Simulation summary

compound & space group & case & functional & remark & result \\
\hline
bare (110) face of tungsten & - & tetrakis(dimethylamido)hafnium adsorbed on a full inhibitor layer of iodoethane (bound by EtI → C2H4* + I* + ½ H2; 2.7 per nm²), simulation cell cross-section 1.48 nm² & transition-state theory on optB88-vdW//r2SCAN+rVV10 & not checked against measurements; with estimated vibrations & Arrhenius activation energy E$_{a}$,des for desorption of the intact molecule, T = 250 °C 0.84 eV; log10 of the rate coefficient for molecular desorption in s⁻¹ at 150 °C 9.1; log10 of the rate coefficient for molecular desorption in s⁻¹ at 250 °C 11.0; log10 of the rate coefficient for molecular desorption in s⁻¹ at 350 °C 12.3 \\
H interstitial in low-density amorphous InGaZnO$_{4}$ (5.53 g/cm³) & - & charge -1, H bonded to an O whose neighbours are Ga at 1.94 Å, In at 2.22 Å, In at 2.53 Å, next O at 1.74 Å from the H & r2SCAN & a learned potential made the glass; this method's wavenumbers just missed their lab check & harmonic O–H stretch wavenumber 3078 1/cm; O-H bond length 0.999 Å; Bader net charge on hydrogen 0.63 e \\
β-Si3N4 & P63/m & P on Si's site next to interstitial H, charge -2, C1 symmetry, local vibrational mode: the highest of 2, mainly a stretch of N-H & r2SCAN & - & ω$_{harm}$ 3323 1/cm; harmonic vibrational frequency of the deuterated defect (H → D) 2430 1/cm; mode wavenumber in the harmonic approximation (one N 1.02 Å from the defect's H labelled as ¹⁵N rather than ¹⁴N) 3316 1/cm \\
bare (0001) face of ruthenium & - & reaction [C4H9S]* + RuCp2 → C5H5* + [C4H9S]Ru(C5H5) (RuCp2 = bis(cyclopentadienyl)ruthenium) at a full inhibitor layer of butanethiol (bound by BuSH → C4H9S* + ½ H2; 5.7 per nm²), less one molecule per cell,, simulation cell cross-section 1.57 nm² & r2SCAN+rVV10 & not checked against measurements; includes a rearrangement of the surface; the top may be a constrained point on the way into the layer & ΔE$_{TS}$ (vs. separated reactants) 2.31 eV \\
chlorinated monoclinic HfO2(-111), with 9.2 Cl per nm² & - & ligand transfer Cl* + Al(CH3)3 → CH3* + AlCl(CH3)2, which hands CH3 to a top Hf atom (originally bonded to 4 O and 3 Cl), 1.31 nm² cell & r2SCAN+rVV10 & includes the strain of a crowded layer & ZPE correction to the activation energy from the adsorbed state 0.07 eV; zero-point contribution to the energy of the transition state above the separated reactants 0.11 eV; ZPE correction to the adsorption energy before reaction 0.04 eV \\
Rh(CH$_{3}$CH(CH$_{2}$)CH$_{3}$)(PF$_{3}$)$_{2}$(ads) on RhAl(110) (Al/Rh termination) & - & - & optB88-vdW//rev-vdW-DF2 & the same calculation in rev-vdW-DF2 missed its lab check & E$_{f}$ [Rh(s)/CH$_{4}$(g)/HF(g)/PH$_{3}$(g)/H$_{2}$(g) references] -3.02 eV \\
gas-phase reaction Ga(tBu)3 + HF → Ga(tBu)2F + isobutane & - & - & ωB97M(2)//PBE0-D3(BJ) & - & enthalpy change of the reaction at 298 K -147.6 kJ/mol \\
bare (110) face of molybdenum & - & bis(ethylbenzene)molybdenum adsorbed on a full inhibitor layer of butanal (bound by butanal → C4H7O* + ½ H2; 5.9 per nm²), less one molecule per cell,, simulation cell cross-section 1.54 nm² & rev-vdW-DF2//r2SCAN+rVV10 & not checked against measurements & energy of molecular adsorption, with negative values meaning bound -0.55 eV \\